Simulation summary

ωB97M-V/SMD//B3LYP-D4 gives the second transition state in the aqueous cleavage of the Si-O bond of Si(CH3)2(OH)-OSi(OH)3 (a cluster model of a low-k organosilicate) by H2PO4⁻ (3 further explicit waters, etchant at 1 mol/L, associative path; at this point: H transfer) a Wiberg bond index (WBI) for the Si-O bond to the departing group of 0.48, an IAO atomic charge at the Si centre of 1.64 e and an IAO partial charge of the leaving oxygen atom of -1.03 e.

r²SCAN+rVV10 gives the etch step (*Ge)(*GeH)2GeF + F2(g) → (*GeH)2GeF2 + *GeF (F2 breaking the Ge-Ge back bond) on (110)-oriented germanium in which every top surface atom carries one H atom (1.36 nm² supercell) a d(Ge–F), shorter of the two new bonds, product of 1.74 Å and a new Ge–F bond length in the final state, longer of the two of 1.81 Å.

DD-PBE0 on HSE06 geometries predicts that the nitrogen–vacancy complex (NO–VIn) in IGZO [P2/m] (Ga and Zn ordered in rows, charge -1, spin 1/2, on the In site with 6 O at a mean 2.19 Å and the O site with 1 Ga and 3 In at a mean 2.15 Å, about C1 symmetry, nucleus: O with 2 Ga at 1.88 to 1.95 Å and 2 Zn at 2.00 to 2.25 Å, 2.72 Å from the atom with the most spin) (remark: this charge is never the stable one) has a ¹⁷O isotropic hyperfine coupling constant of -15.6 MHz, an anisotropic ¹⁷O hyperfine coupling constant b (A∥ = a + 2b) of -4.60 MHz, a quadrupolar coupling constant χ of oxygen-17 of 4.52 MHz and an atomic spin population (Voronoi partitioning) of 0.026 electrons.

r2SCAN meta-GGA gives ruthenium monosilicide [Pm-3m] (strained along the (111) plane normal, no lateral cell relaxation) (remark: past the first instability in r2SCAN) a dilatation at 63% applied strain in tension of 63.0 %, a dilatation at 66% applied strain in tension of 66.0 %, a dilatation at 69% applied strain in tension of 69.0 % and a dilatation at 72% applied strain in tension of 72.0 %.